Computed values

## Sr5MnFe4O10 (Fmmm, orthorhombic)
r2SCAN+U results
⟨q_Bader⟩(Sr): 1.57 e
⟨q_Bader⟩(Mn): 1.24 e
⟨q_Bader⟩(Fe): 1.25 e
⟨q_Bader⟩(O): -1.41 e

## Cs2CdF5 (P4/mmm)
r²SCAN results
lightness (L*): 47
a* coordinate in CIELAB color space: 8
color parameter b*: -47
C*_ab: 48

## NiPtAl (I4mm, tetragonal)
r²SCAN results
Al quadrupolar coupling constant C_Q (absolute value): 0.226 MHz
highest ν_NQR(Al): 0.068 MHz

## Ta8W (I4/mmm, tetragonal)
r²SCAN results
ρλ product along the least favorable axis: 8.10 ×10⁻¹⁶ Ω m²

## V4MoRu3 (Pmmm, orthorhombic)
r²SCAN results
spectral reflectance R(λ) at 450 nm: 63 %
spectral reflectance R(λ) at 550 nm: 61 %
spectral reflectance R(λ) at 633 nm: 62 %
spectral reflectance R(λ) at 650 nm: 63 %

## Cs3AuF2 (Pmc21, orthorhombic)
r2SCAN+rVV10 shifted to the HSE06 gap results
refractive index n (λ → ∞): 1.89
electronic contribution to the dielectric constant: 3.57
n(589 nm): 2.00
long-wavelength refractive-index anisotropy: 0.089
birefringence at a wavelength of 589 nm: 0.174
ν_d: 8.2

## Ba2ScPuO6 (Fm-3m, cubic)
r²SCAN results
distance to the convex hull: 0.0 meV per atom
cohesion energy: 6.21 eV per atom
ρ: 7.21 g/cm3
ΔE_f with SOC: -3.408 eV per atom

## Cs2CaCe2S6 (C2/m, monoclinic)
r2SCAN+rVV10 results
distance to the convex hull: 32 meV per atom
cohesion energy: 4.81 eV per atom
ρ: 3.66 g/cm3

## SrCoCmO4 (I4mm, tetragonal)
r2SCAN+U results
abs(m_s) on Cm (SOC): 6.22 Bohr magnetons

## YGeS (I4/mmm, tetragonal)
r²SCAN results
shear modulus: 56.2 GPa
tensile modulus: 139 GPa
Poisson's ratio σ: 0.23
ρ: 5.11 g/cm3
bulk modulus: 85.6 GPa
universal elastic anisotropy index: 0.56

## CaAgScSe3 (P21/m, monoclinic)
r²SCAN results
distance between the nearest silver and selenium atoms: 2.57 Å
distance between the nearest scandium and selenium atoms: 2.74 Å
distance between the nearest calcium and selenium atoms: 2.99 Å

## Sc4NiCu2Zn (R-3m, rhombohedral)
r²SCAN results
average atomic basin volume of scandium from Bader analysis: 11.6 Å³
average atomic basin volume of nickel from Bader analysis: 23.1 Å³
average atomic basin volume of copper from Bader analysis: 21.9 Å³
average atomic basin volume of zinc from Bader analysis: 22.5 Å³

## VMo7 (R-3m, rhombohedral)
r²SCAN results
ρλ product along the least favorable axis: 8.42 ×10⁻¹⁶ Ω m²

## BaAgCuBr5 (C2/c, monoclinic)
r2SCAN+rVV10 results
ΔH_f: -1.16 eV per atom

## Ti3NbAl2N2 (P3m1, trigonal)
r²SCAN results
shear modulus: 122 GPa
tensile modulus: 297 GPa
Poisson's ratio σ: 0.22
ρ: 4.96 g/cm3
bulk modulus: 176 GPa
universal elastic anisotropy index: 0.07

## SrAl2As2 (P2/m)
r2SCAN shifted to the HSE06 gap results
computed onset energy in excess of the band gap E_g: 0.92 eV
direct absorption onset at α = 10 μm⁻¹: 2.52 eV
direct absorption coefficient at 589 nm: 2.2 per μm
ideal solar conversion efficiency of a 0.5 micron thick PV cell without phonon-assisted absorption: 13.7 %